Calculated properties

1. MoRuSi [F-43m], (110) surface, 6.1 Å thick film: DFT (LDA) electronic density of states near the Fermi level (within about 0.2 eV) 0.955 states/eV per atom